Simulation summary

At the RPBE on r²SCAN+rVV10 geometries level, (0001)-oriented wurtzite Al0.67Sc0.33N between shorted (111)-oriented platinum electrodes (8 cation planes thick, ordered alloy with zigzag chains of the rarer cation, fcc Pt strained to fit the film, abrupt single-domain model, with 1/3 N added for each outermost cation at its top interface, polarized away from the top interface) (remark: the same calculation in HSE06 missed its lab check) shows an n-type Schottky barrier with polarisation pointing away from the interface of 2.02 eV, an n-type SBH (polarization into the interface) of 1.90 eV, a depth of the valence-band maximum below the electrode Fermi level (P away from the interface) of 0.93 eV and a φBp at the interface where P points from the film into the electrode of 1.04 eV. According to RPBE on r²SCAN+rVV10 geometries, the Pt(001)/P4mm-PbTiO3(001)/Pt(001) junction in short circuit (25 cation planes thick, ending in PbO, fcc Pt strained to fit the film, abrupt single-domain model) (remark: the same calculation in HSE06 missed its lab check) has an n-type Schottky barrier with polarisation pointing away from the interface of 1.09 eV, an n-type SBH (polarization into the interface) of 0.74 eV, a depth of the valence-band maximum below the electrode Fermi level (P away from the interface) of 0.68 eV and a φBp at the interface where P points from the film into the electrode of 1.03 eV. According to PBEsol with a finer k-mesh on r²SCAN+rVV10 geometries, an orthorhombic (Pca2_1) Hf0.5Zr0.5O2(001) ferroelectric capacitor with Ti-terminated TiN(111) electrodes at zero bias (8 cation planes thick, ordered alloy, rock-salt TiN strained to fit the film, abrupt single-domain model, polarization counted from cubic fluorite, with Ti in place of all the outermost cations at its top interface, polarized away from the top interface) (remark: the same calculation in HSE06 missed its lab check; the film became distorted at an interface) has an n-type Schottky barrier with polarisation pointing away from the interface of 1.11 eV, an n-type SBH (polarization into the interface) of 0.40 eV, a depth of the valence-band maximum below the electrode Fermi level (P away from the interface) of 2.89 eV and a φBp at the interface where P points from the film into the electrode of 3.61 eV. According to TASK on r²SCAN+rVV10 geometries, a (001)-oriented SrRuO3/P4mm-BaTiO3/SrRuO3 heterostructure with SrO-terminated electrodes under short-circuit boundary conditions (ferroelectric thickness 17 cation layers, TiO2 terminal planes, -1% strain along both in-plane axes, cubic perovskite SrRuO3 contacts strained to match the film, ideally abrupt interfaces, one domain) (remark: the same calculation in HSE06 missed its lab check; sensitive to spin; a band edge is near the Fermi level in r2SCAN+rVV10, so carriers may spill into the film) has an n-type Schottky barrier with polarisation pointing away from the interface of 1.46 eV, an n-type SBH (polarization into the interface) of 0.36 eV, a depth of the valence-band maximum below the electrode Fermi level (P away from the interface) of 1.17 eV and a φBp at the interface where P points from the film into the electrode of 2.28 eV. At the TASK on r²SCAN+rVV10 geometries level, a short-circuited IrO2(100)/AlN(0001)/IrO2(100) capacitor with a wurtzite film and O-terminated electrodes (8 cation layers, rutile IrO2 strained to match the film, single-domain state) (remark: the same calculation in HSE06 missed its lab check; an electrode reconstructed; an interface reacted) shows an n-type Schottky barrier with polarisation pointing away from the interface of 4.50 eV, an n-type SBH (polarization into the interface) of 4.21 eV, a depth of the valence-band maximum below the electrode Fermi level (P away from the interface) of 1.50 eV and a φBp at the interface where P points from the film into the electrode of 1.79 eV. According to r²SCAN+rVV10, a (001)-oriented ferroelectric PbTiO3 film (P4mm) sandwiched between short-circuited TiN(001) electrodes (16 cation planes thick, ending in TiO2 below and PbO above, rock-salt TiN strained to fit the film, abrupt single-domain model, polarized toward the top interface) (remark: the same calculation in HSE06 missed its lab check; the electrode is strained by up to 8.1%; sensitive to the k-mesh; carriers spilled into the film in r2SCAN+rVV10, so barriers and fields reflect a pinned band edge, not the interface) has an n-type Schottky barrier with polarisation pointing away from the interface of -0.05 eV, an n-type SBH (polarization into the interface) of -0.21 eV, a depth of the valence-band maximum below the electrode Fermi level (P away from the interface) of 2.07 eV and a φBp at the interface where P points from the film into the electrode of 2.24 eV. At the r²SCAN+rVV10 level, a (001)-oriented ferroelectric BaTiO3 film (P4mm) sandwiched between short-circuited TiC(001) electrodes (16 cation planes thick, ending in TiO2 below and BaO above, rock-salt TiC strained to fit the film, abrupt single-domain model, polarized away from the top interface) (remark: the same calculation in HSE06 missed its lab check; the electrode is strained by up to 8.2%; sensitive to the k-mesh; carriers spilled into the film in r2SCAN+rVV10, so barriers and fields reflect a pinned band edge, not the interface) shows an n-type Schottky barrier with polarisation pointing away from the interface of -0.15 eV, an n-type SBH (polarization into the interface) of -0.13 eV, a depth of the valence-band maximum below the electrode Fermi level (P away from the interface) of 2.38 eV and a φBp at the interface where P points from the film into the electrode of 2.36 eV. At the RPBE on r²SCAN+rVV10 geometries level, a short-circuited Ru(0001)/Hf0.5Zr0.5O2(111)/Ru(0001) capacitor with a polar Pca2_1 film (6 cation planes thick, ordered alloy, hcp Ru strained to fit the film, abrupt single-domain model, polarization counted from cubic fluorite, with 1/2 O removed and 1/2 F added for each outermost cation at its top interface, polarized toward the top interface) (remark: the same calculation in HSE06 missed its lab check) shows an n-type Schottky barrier with polarisation pointing away from the interface of 1.59 eV, an n-type SBH (polarization into the interface) of 1.68 eV, a depth of the valence-band maximum below the electrode Fermi level (P away from the interface) of 2.52 eV and a φBp at the interface where P points from the film into the electrode of 2.42 eV. At the self-consistent HSE06 on r²SCAN+rVV10 geometries level, a metal-ferroelectric-metal stack of (001)-oriented Pca2_1 ZrO2 and Si-terminated CoSi2(001) at zero bias (monodomain ferroelectric 8 cation layers thick, CoSi2 (CaF2 structure) constrained to its in-plane lattice, abrupt interfaces, polarization with respect to Fm-3m fluorite) (remark: the same calculation in HSE06 missed its lab check; a hybrid is unreliable in the metal) shows an n-type Schottky barrier with polarisation pointing away from the interface of 1.76 eV, an n-type SBH (polarization into the interface) of 1.76 eV, a depth of the valence-band maximum below the electrode Fermi level (P away from the interface) of 3.75 eV and a φBp at the interface where P points from the film into the electrode of 3.75 eV. According to PBEsol with a finer k-mesh on r²SCAN+rVV10 geometries, the Ir(001)/P4mm-PbTiO3(001)/Ir(001) junction in short circuit (17 cation planes thick, ending in TiO2, fcc Ir strained to fit the film, abrupt single-domain model) (remark: the same calculation in HSE06 missed its lab check; carriers spilled into the film in r2SCAN+rVV10, so barriers and fields reflect a pinned band edge, not the interface) has an n-type Schottky barrier with polarisation pointing away from the interface of 0.43 eV, an n-type SBH (polarization into the interface) of -0.34 eV, a depth of the valence-band maximum below the electrode Fermi level (P away from the interface) of 1.22 eV and a φBp at the interface where P points from the film into the electrode of 1.99 eV. At the RPBE on r²SCAN+rVV10 geometries level, a shorted capacitor of polar (Pca21) Hf0.5Zr0.5O2 (001) between TaN(110) electrodes (8 cation planes thick, ordered alloy, rock-salt TaN strained to fit the film, abrupt single-domain model, polarization counted from cubic fluorite) (remark: the same calculation in HSE06 missed its lab check) shows an n-type Schottky barrier with polarisation pointing away from the interface of 1.48 eV, an n-type SBH (polarization into the interface) of 0.88 eV, a depth of the valence-band maximum below the electrode Fermi level (P away from the interface) of 2.66 eV and a φBp at the interface where P points from the film into the electrode of 3.26 eV. At the spin-polarized r²SCAN+rVV10 on geometries relaxed without spin level, a shorted capacitor of tetragonal (P4mm) KNbO3 (001) between IrO2-ended SrIrO3(001) electrodes (17 cation planes thick, ending in KO, cubic perovskite SrIrO3 strained to fit the film, abrupt single-domain model) (remark: the same calculation in HSE06 missed its lab check; sensitive to spin) shows an n-type Schottky barrier with polarisation pointing away from the interface of 1.25 eV, an n-type SBH (polarization into the interface) of 0.31 eV, a depth of the valence-band maximum below the electrode Fermi level (P away from the interface) of 0.73 eV and a φBp at the interface where P points from the film into the electrode of 1.66 eV. According to PBEsol with a finer k-mesh on r²SCAN+rVV10 geometries, a (001)-oriented SrRuO3/P4mm-PbZr0.5Ti0.5O3/SrRuO3 heterostructure with RuO2-terminated electrodes under short-circuit boundary conditions (17 cation planes thick, ending in PbO, ordered alloy, cubic perovskite SrRuO3 strained to fit the film, abrupt single-domain model) (remark: the same calculation in HSE06 missed its lab check; sensitive to spin) has an n-type Schottky barrier with polarisation pointing away from the interface of 1.54 eV, an n-type SBH (polarization into the interface) of 0.48 eV, a depth of the valence-band maximum below the electrode Fermi level (P away from the interface) of 0.87 eV and a φBp at the interface where P points from the film into the electrode of 1.93 eV. At the HSE06 band edges on the r²SCAN+rVV10 line-up level, an orthorhombic (Pca2_1) Hf0.5Zr0.5O2(111) ferroelectric capacitor with W-terminated WN(0001) electrodes at zero bias (monodomain ordered-alloy ferroelectric 6 cation layers thick, NiAs-type WN constrained to its in-plane lattice, abrupt interfaces, polarization with respect to Fm-3m fluorite) (remark: this method missed its lab check) shows an n-type Schottky barrier with polarisation pointing away from the interface of 1.78 eV, an n-type SBH (polarization into the interface) of 2.41 eV, a depth of the valence-band maximum below the electrode Fermi level (P away from the interface) of 3.95 eV and a φBp at the interface where P points from the film into the electrode of 3.32 eV. At the PBEsol with a finer k-mesh on r²SCAN+rVV10 geometries level, (0001)-oriented wurtzite AlN between shorted (111)-oriented platinum electrodes (film thickness 8 cation planes, face-centered cubic platinum strained in-plane to match the film, atomically sharp interfaces, single-domain state) (remark: the same calculation in HSE06 missed its lab check; an electrode reconstructed) shows an n-type Schottky barrier with polarisation pointing away from the interface of 2.98 eV, an n-type SBH (polarization into the interface) of 2.97 eV, a depth of the valence-band maximum below the electrode Fermi level (P away from the interface) of 1.24 eV and a φBp at the interface where P points from the film into the electrode of 1.24 eV. According to PBEsol on r²SCAN+rVV10 geometries, a shorted capacitor of polar (Pca21) HfO2 (001) between Hf(0001) electrodes (8 cation planes thick, hcp Hf strained to fit the film, abrupt single-domain model, polarization counted from cubic fluorite) (remark: the same calculation in HSE06 missed its lab check; the electrode is strained by up to 5.6%) has an n-type Schottky barrier with polarisation pointing away from the interface of 1.05 eV, an n-type SBH (polarization into the interface) of 1.46 eV, a depth of the valence-band maximum below the electrode Fermi level (P away from the interface) of 3.36 eV and a φBp at the interface where P points from the film into the electrode of 2.95 eV. According to r²SCAN+rVV10, a metal-ferroelectric-metal stack of (111)-oriented Pca2_1 ZrO2 and Si-terminated NiSi2(111) at zero bias (monodomain ferroelectric 6 cation layers thick, NiSi2 (CaF2 structure) constrained to its in-plane lattice, abrupt interfaces, polarization with respect to Fm-3m fluorite) (remark: the same calculation in HSE06 missed its lab check; the electrode is strained by up to 5.6%) has an n-type Schottky barrier with polarisation pointing away from the interface of 0.86 eV, an n-type SBH (polarization into the interface) of 1.26 eV, a depth of the valence-band maximum below the electrode Fermi level (P away from the interface) of 3.55 eV and a φBp at the interface where P points from the film into the electrode of 3.14 eV. At the LDA on r²SCAN+rVV10 geometries level, the Al(001)/P4mm-KNbO3(001)/Al(001) junction in short circuit (17 cation planes thick, ending in KO, fcc Al strained to fit the film, abrupt single-domain model) (remark: the same calculation in HSE06 missed its lab check; an electrode reconstructed; sensitive to the k-mesh; carriers spilled into the film in r2SCAN+rVV10, so barriers and fields reflect a pinned band edge, not the interface) shows an n-type Schottky barrier with polarisation pointing away from the interface of -0.22 eV, an n-type SBH (polarization into the interface) of -0.44 eV, a depth of the valence-band maximum below the electrode Fermi level (P away from the interface) of 1.73 eV and a φBp at the interface where P points from the film into the electrode of 1.96 eV. According to PBEsol with a finer k-mesh on r²SCAN+rVV10 geometries, the Pt(001)/P4mm-BaTiO3(001)/Pt(001) junction in short circuit (16 cation planes from TiO2 at the bottom to BaO at the top, Pt (fcc) strained to the film's in-plane cell, sharp-interface monodomain model, P directed bottom to top after flipping spontaneously) (remark: the same calculation in HSE06 missed its lab check; a band edge may be pinned at the Fermi level) has an n-type Schottky barrier with polarisation pointing away from the interface of 0.28 eV, an n-type SBH (polarization into the interface) of 0.85 eV, a depth of the valence-band maximum below the electrode Fermi level (P away from the interface) of 1.56 eV and a φBp at the interface where P points from the film into the electrode of 0.99 eV. According to LDA on r²SCAN+rVV10 geometries, a shorted capacitor of polar (Pca21) HfO2 (111) between Si-ended CoSi2(111) electrodes (6 cation planes thick, fluorite-type CoSi2 strained to fit the film, abrupt single-domain model, polarization counted from cubic fluorite) (remark: the same calculation in HSE06 missed its lab check; the electrode is strained by up to 5.3%) has an n-type Schottky barrier with polarisation pointing away from the interface of 1.39 eV, an n-type SBH (polarization into the interface) of 1.66 eV, a depth of the valence-band maximum below the electrode Fermi level (P away from the interface) of 2.91 eV and a φBp at the interface where P points from the film into the electrode of 2.64 eV. According to HSE06 band edges on the r²SCAN+rVV10 line-up, a shorted capacitor of polar (Pca21) HfO2 (001) between N-ended TaN(111) electrodes (8 cation planes thick, rock-salt TaN strained to fit the film, abrupt single-domain model, polarization counted from cubic fluorite) (remark: this method missed its lab check; an electrode reconstructed) has an n-type Schottky barrier with polarisation pointing away from the interface of 2.14 eV, an n-type SBH (polarization into the interface) of 3.65 eV, a depth of the valence-band maximum below the electrode Fermi level (P away from the interface) of 4.11 eV and a φBp at the interface where P points from the film into the electrode of 2.60 eV. At the PBEsol with a finer k-mesh on r²SCAN+rVV10 geometries level, a shorted capacitor of tetragonal (P4mm) KNbO3 (001) between NiO2-ended LaNiO3(001) electrodes (17 cation planes thick, ending in KO, cubic perovskite LaNiO3 strained to fit the film, abrupt single-domain model) (remark: the same calculation in HSE06 missed its lab check; sensitive to spin; carriers spilled into the film in r2SCAN+rVV10, so barriers and fields reflect a pinned band edge, not the interface) shows an n-type Schottky barrier with polarisation pointing away from the interface of 1.69 eV, an n-type SBH (polarization into the interface) of 1.10 eV, a depth of the valence-band maximum below the electrode Fermi level (P away from the interface) of -0.15 eV and a φBp at the interface where P points from the film into the electrode of 0.44 eV. At the spin-polarized r²SCAN+rVV10 on geometries relaxed without spin level, a TiN(111)/t-ZrO2(100)/TiN(111) capacitor (P42/nmc film, Ti-terminated electrodes) under short-circuit boundary conditions (8 cation planes thick, clamped to the polar phase's lattice, pseudocubic indices, fourfold axis in the plane along the polar phase's long axis, rock-salt TiN strained to fit the film, abrupt single-domain model) (remark: the same calculation in HSE06 missed its lab check; a band edge is near the Fermi level in r2SCAN+rVV10, so carriers may spill into the film) shows an electron injection barrier (average of top and bottom contacts) of 0.27 eV and a p-type SBH (average of both contacts) of 4.38 eV. According to PBEsol on r²SCAN+rVV10 geometries, an orthorhombic (Pca2_1) HfO2(001) ferroelectric capacitor with Ti-terminated TiN(111) electrodes at zero bias (film thickness 8 cation planes, misfit strain taken up by rock-salt TiN, sharp interfaces, no domain walls, P measured from cubic fluorite) (remark: the same calculation in HSE06 missed its lab check) has an n-type Schottky barrier with polarisation pointing away from the interface of 1.02 eV, an n-type SBH (polarization into the interface) of 1.03 eV, a depth of the valence-band maximum below the electrode Fermi level (P away from the interface) of 3.37 eV and a φBp at the interface where P points from the film into the electrode of 3.37 eV. At the HSE06 band edges on the r²SCAN+rVV10 line-up level, the Ag(001)/P4mm-BaTiO3(001)/Ag(001) junction in short circuit (16 cation planes thick, ending in TiO2 below and BaO above, fcc Ag strained to fit the film, abrupt single-domain model, polarized toward the top interface) (remark: this method missed its lab check; carriers spilled into the film in r2SCAN+rVV10, so barriers and fields reflect a pinned band edge, not the interface) shows an n-type Schottky barrier with polarisation pointing away from the interface of 0.30 eV, an n-type SBH (polarization into the interface) of 0.30 eV, a depth of the valence-band maximum below the electrode Fermi level (P away from the interface) of 3.03 eV and a φBp at the interface where P points from the film into the electrode of 3.03 eV. According to LDA on r²SCAN+rVV10 geometries, (0001)-oriented wurtzite-type Al0.67Sc0.33N between Ru(0001) electrodes at zero bias (monodomain film with 6 cation planes and abrupt contacts, chemically ordered with the minority cation in zigzag chains, lattice mismatch taken up by straining the hcp Ru) (remark: the same calculation in HSE06 missed its lab check; the film is so thin that its interfaces distort its middle) has an n-type Schottky barrier with polarisation pointing away from the interface of 0.96 eV, an n-type SBH (polarization into the interface) of 1.43 eV, a depth of the valence-band maximum below the electrode Fermi level (P away from the interface) of 1.74 eV and a φBp at the interface where P points from the film into the electrode of 1.27 eV. According to TASK on r²SCAN+rVV10 geometries, a (001)-oriented SrRuO3/P4mm-PbTiO3/SrRuO3 heterostructure with SrO-terminated electrodes under short-circuit boundary conditions (17 cation planes thick, ending in TiO2, cubic perovskite SrRuO3 strained to fit the film, abrupt single-domain model, with Zr in place of all the outermost cations at its top interface, polarized toward the top interface) (remark: the same calculation in HSE06 missed its lab check; sensitive to spin; a band edge is near the Fermi level in r2SCAN+rVV10, so carriers may spill into the film) has an n-type Schottky barrier with polarisation pointing away from the interface of 2.07 eV, an n-type SBH (polarization into the interface) of 0.39 eV, a depth of the valence-band maximum below the electrode Fermi level (P away from the interface) of 0.41 eV and a φBp at the interface where P points from the film into the electrode of 2.09 eV. At the LDA on r²SCAN+rVV10 geometries level, a short-circuited Pd(111)/Hf0.5Zr0.5O2(001)/Pd(111) capacitor with a polar Pca2_1 film (8 cation planes in the ordered alloy film, lattice mismatch taken up by straining the fcc palladium, sharp-interface monodomain model, polarization relative to the cubic fluorite parent) (remark: the same calculation in HSE06 missed its lab check; the electrode is strained by up to 5.4%) shows an n-type Schottky barrier with polarisation pointing away from the interface of 2.14 eV, an n-type SBH (polarization into the interface) of 2.43 eV, a depth of the valence-band maximum below the electrode Fermi level (P away from the interface) of 1.85 eV and a φBp at the interface where P points from the film into the electrode of 1.56 eV. At the spin-polarized r²SCAN+rVV10 on geometries relaxed without spin level, a shorted capacitor of polar (Pca21) Hf0.5Zr0.5O2 (001) between W(110) electrodes (8 cation planes thick, ordered alloy, bcc W strained to fit the film, abrupt single-domain model, polarization counted from cubic fluorite, with 1/2 O removed for each outermost cation at its top interface, polarized away from the top interface) (remark: the same calculation in HSE06 missed its lab check) shows an n-type Schottky barrier with polarisation pointing away from the interface of 1.62 eV, an n-type SBH (polarization into the interface) of 1.93 eV, a depth of the valence-band maximum below the electrode Fermi level (P away from the interface) of 3.00 eV and a φBp at the interface where P points from the film into the electrode of 2.70 eV. At the HSE06 band edges on the r²SCAN+rVV10 line-up level, the Rh(001)/P4mm-KNbO3(001)/Rh(001) junction in short circuit (17 cation planes thick, ending in KO, fcc Rh strained to fit the film, abrupt single-domain model) (remark: this method missed its lab check; a band edge is near the Fermi level in r2SCAN+rVV10, so carriers may spill into the film) shows an n-type Schottky barrier with polarisation pointing away from the interface of 1.04 eV, an n-type SBH (polarization into the interface) of 0.39 eV, a depth of the valence-band maximum below the electrode Fermi level (P away from the interface) of 1.87 eV and a φBp at the interface where P points from the film into the electrode of 2.52 eV. At the RPBE on r²SCAN+rVV10 geometries level, a short-circuited Cu(111)/ZrO2(001)/Cu(111) capacitor with a polar Pca2_1 film (thickness 8 cation planes, fcc-Cu strained in plane to the ferroelectric, atomically sharp interfaces, monodomain, polarization with respect to the cubic fluorite phase) (remark: the same calculation in HSE06 missed its lab check) shows an n-type Schottky barrier with polarisation pointing away from the interface of 1.74 eV, an n-type SBH (polarization into the interface) of 2.04 eV, a depth of the valence-band maximum below the electrode Fermi level (P away from the interface) of 2.20 eV and a φBp at the interface where P points from the film into the electrode of 1.91 eV. At the PBEsol with a finer k-mesh on r²SCAN+rVV10 geometries level, a w-AlN(0001) capacitor with SrO-terminated SrVO3(001) electrodes under short-circuit boundary conditions (8 cation planes thick, cubic perovskite SrVO3 strained to fit the film, single domain) (remark: the same calculation in HSE06 missed its lab check; an electrode reconstructed; an interface reacted; sensitive to spin; a band edge is near the Fermi level in r2SCAN+rVV10, so carriers may spill into the film) shows an n-type Schottky barrier with polarisation pointing away from the interface of 3.98 eV, an n-type SBH (polarization into the interface) of -0.03 eV, a depth of the valence-band maximum below the electrode Fermi level (P away from the interface) of 0.08 eV and a φBp at the interface where P points from the film into the electrode of 4.09 eV.